DFT results

wurtzite AlN in P63mc, W on Al's site by r2SCAN meta-GGA (remark: the spin is unsure) => on-site magnetic moment of W in the +1 charge state, integrated over the PAW sphere 1.57 μ_B, on-site magnetic moment of W in the -2 charge state, integrated over the PAW sphere 2.93 μ_B
reaction Ru(acac)2* + O* → Ru(acac)* + CH3C(O)2CHC(CH3)O* on Ru(10-15), acac: acetylacetonate by optB88-vdW//rev-vdW-DF2 (remark: the same calculation in rev-vdW-DF2 missed its lab check; a much lower path may exist) => Ea relative to separately adsorbed reactants 2.55 eV
gas-phase reaction CH3NH2 → CH2NH + H2 by transition-state theory on ωB97M(2)//PBE0-D3(BJ) with Lindemann falloff (remark: the same calculation in ωB97M-V missed its lab check on main-group rates) => lg(k/s⁻¹) at 300 °C in 100 Pa of N2 -26.8
transition state for the gas-phase ligand-exchange reaction MoO2I2 + Al(CH3)3 → MoO2(CH3)I + Al(CH3)2I, singlet-state reaction by ωB97X-D3(BJ) => magnitude of ν_imag 105 cm-1, length of the additional O-Al bond between the two reactants 1.99 Å, Mayer bond index of the additional O–Al bond joining the two reactants 0.38, Hirshfeld partial charge summed over the first reactant's atoms 0.21 e